First-principles data

RhSbSe in #198
functional: PBE
magnetic moment: 0.00 μ_B/atom

CH3I in #62
functional: r2SCAN+D4
magnetic moment: 0.00 μ_B/atom